Simulation summary

formula  space group  system  functional  remark  result
*MoOCl4 → *MoOCl3 + *Cl on Mo(110) predosed with boron to 23.2 atoms nm⁻²  -  supercell area of 1.12 nm²  rev-vdW-DF2  this method puts whole depositions too far uphill; an adsorbed state may be short-lived  reaction energy (each species adsorbed separately) -2.07 eV
(110) surface of tungsten carrying 3.5 F per nm² on the terrace  -  etch step *WF2 + *F → WF3(g) (the W is an adatom, and takes F from the terrace), 1.13 nm² supercell  r²SCAN+rVV10  -  Bader charge of the reacting F atom at the transition state -0.73 e
monoclinic HfO2  No. 14  carbon–strontium complex (CO–SrHf), C1-symmetric defect at the 3-fold O site, q = +2  DFT (r2SCAN)  -  mean distance from C to 2 O neighbours (for the defect's C) 1.324 Å; net spin moment 0 μB
O in the asymmetric (10 -9 -1 7)/(5 -11 6 7) boundary of a 22°-misoriented hcp Ru bicrystal  -  energetically lowest configuration sampled, 6.75 solute atoms per square nanometre  RPBE  not checked against measurements  segregation energy from its most stable site in bulk Ru (negative if bound) (mean per solute atom) -2.40 eV
SiH2 on mono-H-terminated Si(100)-(2×1), both dimer atoms carrying one H each  -  molecular adsorption, coverage 0.85 nm⁻²  r²SCAN+rVV10  at best metastable, as a reacted form is lower in r2SCAN+rVV10  net Bader charge on the adsorbate 0.18 e; vacuum level shift on adsorption 0.24 eV
SiO2(101) (α-cristobalite, 4.9 single silanols per nm² as prepared) after adsorption of HF to a coverage of 2.5 per nm²  -  1.63 nm² supercell  r²SCAN+rVV10  from a provisional projection  mean F-Si ICOHP (added F bonded to 1 Si) -8.95 eV; mean F-Si bond order ICOBI (added F bonded to 1 Si) 0.65
am-Ga2O3  -  O atom (bonded to 3 Ga; to 2 Ga without the defect; 3.56 Å from the defect) at interstitial H (charge -1; as a hydroxyl; nearest metals Ga at 2.4 Å, Ga at 2.4 Å, Ga at 2.8 Å, Ga at 3.0 Å and Ga at 3.3 Å)  DFT (r2SCAN)  such values missed their lab check; a learned potential made the glass; metals trap two of the electrons, and in HSE06 such forms are almost never as stable as charge +1; includes a lasting rearrangement of the glass; the sign means little, as η is near 1  quadrupole coupling C_Q of ¹⁷O 4.75 MHz; field-gradient asymmetry η 0.99
dissociation of adsorbed CH3CH(CH3)OH into CH3CH(CH3)O* and H* on Si-terminated C54 TiSi2(111)  -  -  RPBE//rev-vdW-DF2  not checked against measurements  reaction energy (each species adsorbed separately) -0.52 eV
ZrN  Fm-3m  in tension along [100], other stresses relaxed  RPBE  -  true tensile stress (at 1% tensile strain) 4.20 GPa; true tensile stress (at 2.5% tensile strain) 9.72 GPa; true tensile stress (at 5% tensile strain) 17.1 GPa; true tensile stress (at 7.5% tensile strain) 22.2 GPa
a single Si adatom on bare AlN(10-10)  -  -  r²SCAN+rVV10  -  distance to the nearest N atom (at its lowest site) 2.04 Å; height above the clean surface's outermost atom (at its lowest site) 1.46 Å; Bader charge (at its lowest site) 0.39 e; magnitude of its Hirshfeld spin moment (at its lowest site) 0.00 μB
am-InGaZnO4  -  O atom (bonded to 1 In, 1 Ga and 1 Zn; 3.21 Å from the defect) at an O vacancy holding two H (charge 0; as two H on metals; the missing O was bonded to 2 In and 1 Zn; nearest metals In at 2.0 Å, In at 2.4 Å, Zn at 3.2 Å, Ga at 3.3 Å and Ga at 3.6 Å)  DFT (r2SCAN)  not checked against measurements; a learned potential made the glass; with the core hole its sign may differ  initial-state O 1s binding-energy shift (relative to its element's mean in the defect-free film) -0.46 eV; initial-state O 1s binding-energy shift (relative to the same atom without the defect) 0.04 eV
SiHMe3 adsorbed on Ir(111), with a quarter layer of O in fcc hollows (2×2)  -  molecular adsorption, coverage 0.98 nm⁻²  r²SCAN+rVV10  at best metastable, as a reacted form is lower in r2SCAN+rVV10  deformation energy of the surface 0.08 eV; deformation energy of the adsorbate 0.32 eV; interaction energy of the deformed adsorbate and surface -1.88 eV; nonlocal dispersion term of the adsorption energy -0.52 eV
conversion of adsorbed CH2CHCH2O and adsorbed oxygen into adsorbed CH2CHCHO and adsorbed OH on Cu(111)  -  -  rev-vdW-DF2  this method missed its lab check  activation barrier from the separately adsorbed reactants 0.75 eV
TaF(a) → Ta(a) + F(a) dissociation step on the Si-terminated TaSi2(10-12) facet  -  -  rev-vdW-DF2  this method puts whole depositions too far uphill  reaction energy (each species adsorbed separately) 1.33 eV
porous methylated silica glass (SiCOH) containing two CH3 groups per three Si (modeled by Si27C18O45H54)  -  reaction Si-O + HCl → Si-Cl + H-O of one molecule with one Si-O bond, attack on Si bonded to 3 O and 1 C, cleaving one typical 1.62 Å bond to O that bridges 2 Si at 141°  rev-vdW-DF2 on r²SCAN+rVV10 geometries  the same calculation in r2SCAN+rVV10 missed its lab check on reaction energies; the glass is a bond-switching model  reaction energy (from the free gas and the empty glass, negative if favourable) 0.35 eV
amorphous oxide with a metal composition of In:Ga:Zn = 1:1:2  -  O atom (neighbours Zn at 1.95 Å (which has 4 O), In at 2.16 Å (5 O), In at 2.17 Å (5 O); 3.26 Å from the defect) at an O vacancy holding one H (charge 0; as H on metal; the missing O was bonded to 1 In, 1 Ga and 2 Zn; nearest metals In at 2.0 Å, In at 2.0 Å, Zn at 2.1 Å, Ga at 2.6 Å and Zn at 3.3 Å)  HSE06 on r²SCAN geometries  a learned potential made the glass; it may ionize in a larger cell; this form is never the stable one in HSE06  net s spin on the atom (in its PAW sphere) 0.010 electrons; net p spin on the atom (in its PAW sphere) 0.040 electrons
In substituting for one Al atom in the top layer of Al/Ni-terminated NiAl(110)  -  -  RPBE on rescaled rev-vdW-DF2 geometries  the same calculation in rev-vdW-DF2 missed its lab check on pure metals  substitution energy (In taken from gaseous InH3 minus 3/2 H2, Al returned to solid Al) -1.43 eV; segregation energy (from the like site 4.2 Å deep, negative if this site is favored) -1.30 eV
gas-phase dissociation AlHMe2⁻ → AlMe2 + H⁻  -  -  ωB97M-V//ωB97X-D3(BJ)  not checked against measurements; the ion is at best metastable  dissociation energy at 0 K 2.82 eV
the asymmetric 78° grain boundary (1 -2 4)/(-1 0 1) in FeB-type TiSi  -  -  RPBE  not checked against measurements; a lower structure may exist  grain boundary energy 1.37 J/m²
hydroxylated monoclinic ZrO2(-111) with 4.5 bridging OH nm⁻²  -  reaction C6H11O* + H* → C6H12O at a full inhibitor layer of 3-hexyne (bound by hexyne + H* → C6H11*; 3.0 per nm²), surface cell area 1.33 nm²  transition-state theory on r²SCAN+rVV10  this method missed its lab check on layers' densities and losses  log10 of the rate constant of desorption of the gaseous product in s⁻¹ (250 °C) 7.8
Al-O bond-breaking step in the wet etch of Al(OH)2(H2O)-OSi(OH)3 (cluster model of Al silicate) by aqueous H2O2 (O-O bond retained)  -  3 additional explicit waters, etchant concentration 1 mol/L, via initial coordination of the entering group to the metal  ωB97M-V/SMD//B3LYP-D4  this method missed its lab check; the change with temperature is unreliable; the metal has fewer neighbors than in many solids, so may react far more easily than its film; the metal may hold too few waters; ωB97M-V's barriers on metals are below measured ones; forms with a further bridge, which can be much lower, were left out  Gibbs energy barrier at 80 °C (largest rise from the reactants or any minimum reached first) 62.9 kJ/mol; log10 of the Eyring rate per bond in s⁻¹ (80 °C, 1 mol/L of etchant) 3.6
tetragonal (P42/nmc) ZrO2 with Mg on 3.12% of the cation sites and Ta on 6.25% of the cation sites  -  stress-free, one quasi-random Zr29Ta2MgO64 cell  hybrid DFT (HSE06)  the same calculation in r2SCAN+rVV10 missed its lab check; functionals disagree widely  mean static permittivity (at fixed strain) 67.4; lowest principal static permittivity (at fixed strain) 19.0; middle principal static permittivity (at fixed strain) 81.0; highest principal static permittivity (at fixed strain) 102.1
atomic O adsorbed on hydroxylated α-Al2O3(0001), with 15.3 bridging OH per nm²  -  surface concentration 0.73E14 cm-2  HSE06-D3//r²SCAN+rVV10  not checked against measurements  adsorption energy (negative if bound) -1.00 eV; adsorption energy (against half a free O2 molecule) 1.71 eV
anatase cell of 8 TiO2 units in which dysprosium replaces 1 of the titanium atoms and fluorine replaces 1 of the oxygen atoms  -  most stable of the configurations tested, unstressed, monoclinic Cm  r²SCAN+rVV10  not checked against measurements; the anatase cell is probably only metastable  shortest lattice constant 3.775 Å; middle lattice constant 3.817 Å; longest lattice constant 10.036 Å; volume per formula unit 36.14 Å³; largest displacement from an ideal site 0.68 Å
a-Si3N4 surface bearing 4.3 NH2 groups and 4.3 NH groups per nm²  -  reaction Hacac → acac* + H* (by O-H scission, opening one of the surface's Si-N bonds; Hacac = acetylacetone (enol)), surface cell area 1.16 nm²  ωB97M-V//r²SCAN+rVV10  not checked against measurements; its edge-sharing tetrahedra may be unusually reactive; one patch of a glass that a learned potential made; the slab has a lower form  reaction energy (from the separated reactants to the adsorbed products) -0.80 eV
regular Al-Sn bond near the interface of amorphous Al2O3 on SnO(001)  -  0.7 Å into the SnO from interface 1, total charge 0, reaction: Al-Sn + H2 → Al-H + H-Sn  HSE06+D3(BJ)  one path at one site in one model; the reactants have a lower arrangement; not checked against measurements  energy of the initial state relative to the neutral site alone and H2 in the gas -0.09 eV
the gas-phase dissociative ionization e⁻ + RhF2(NH2) → RhF2 + NH2⁺ + 2 e⁻  -  -  PBE0-D3(BJ)//ωB97X-D3(BJ)  not checked against measurements; a ground state's spin is unsure  thermochemical threshold energy at 0 K 12.98 eV
isolated neutral He–Os diatomic system  -  lowest electronic state found, head-on collision, vs. center-of-mass energy  scalar-relativistic Hartree-Fock  not checked against measurements; lacks spin-orbit coupling, which matters here  distance of closest approach (at 1 eV) 2.002 Å; distance of closest approach (at 3 eV) 1.520 Å; distance of closest approach (at 10 eV) 1.151 Å; distance of closest approach (at 30 eV) 0.911 Å; distance of closest approach (at 100 eV) 0.667 Å
clean Si-Co-Si trilayer-terminated CoSi2(111)  -  C atom (bonded to 3 H and N; one of 6 alike) of intact adsorbed SiH(NMe2)3, areal coverage of 0.91 per square nanometer  r²SCAN ΔSCF on r²SCAN+rVV10 geometries  not checked against measurements; at best metastable, as a reacted form is lower  initial-state part of the C 1s shift (relative to C bonded to 3 H and N in gaseous SiH(NMe2)3, after adding the adsorbate-free surface's work function) 2.48 eV
wz-AlN:Li,Ti with 4.17% Li and 8.33% Ti as percentages of all cation sites  -  0 GPa, one Al42Ti4Li2N48 quasirandom supercell, spatially uniform +P to −P switching through P6_3/mmc  r²SCAN+rVV10  -  volume per cation site (at the transition state) 19.97 Å³; c/a ratio (at the transition state) 1.312; theoretical band gap (at the transition state) 1.73 eV
amorphous phosphosilicate with a 1:8 phosphorus-to-silicon atom ratio (represented by Si32P4O74)  -  one HCl molecule, at the bottleneck of one simulation cell, within a ring of 8 Si and 8 O, centered 2.17 Å from the nearest atom of the unperturbed glass, shortest contact H···O 2.29 Å  r²SCAN on r²SCAN+rVV10 geometries  not checked against measurements; the glass is a bond-switching model; for the intact gas, which may also react with the glass  barrier to permeation (highest point of the easiest path through the glass, relative to the free gas) 1.39 eV; barrier to diffusion (highest point of the easiest path through the glass, relative to the lowest site) 1.59 eV
gaseous AsH3  -  -  PBE0-D3(BJ)  -  As-H distance (centre to ligand) 1.518 Å; intrinsic atomic orbital charge on the central As 0.03 e; Bader charge on the central As 0.80 e